{"formula": "GdAlO3", "sg": "R-3c", "case": "at 600 K", "xc": "r2SCAN meta-GGA", "median heat-carrier MFP [nm]": 1.3, "median velocity of the phonons responsible for heat conduction [km/s]": 3.3, "median τ of heat-carrying phonons [ps]": 0.41}
{"formula": "CeHf3O8", "sg": "P1", "xc": "r2SCAN meta-GGA", "remark": "signs depend on the cell's orientation", "linear EO (Pockels) coefficient r32 [pm/V]": -6.35, "linear EO (Pockels) coefficient r22 [pm/V]": 5.60, "linear EO (Pockels) coefficient r12 [pm/V]": -3.55, "linear EO (Pockels) coefficient r11 [pm/V]": -3.07, "linear EO (Pockels) coefficient r33 [pm/V]": 2.49, "linear EO (Pockels) coefficient r43 [pm/V]": -2.29}
{"formula": "Tb4PtGa12 intermetallic", "sg": "Im-3m, #229", "xc": "r2SCAN meta-GGA", "ωp [eV]": 3.5, "root mean square electron velocity on the Fermi surface [×10⁶ m/s]": 0.67, "N(EF) for both spins [per eV per atom]": 0.20, "electron-phonon coupling parameter λep": 0.29, "electron-phonon coupling parameter for transport": 0.29, "energy below which phonons contribute 50% of the transport coupling constant λtr [meV]": 14}
{"formula": "barium titanium sulfide (Ba2TiS4)", "sg": "Pnma, #62", "xc": "r²SCAN+rVV10", "root-mean-square displacement of Ba along one axis at 0 K [angstrom]": 0.044, "root-mean-square displacement of Ti along one axis at 0 K [angstrom]": 0.043, "root-mean-square displacement of S along one axis at 0 K [angstrom]": 0.062}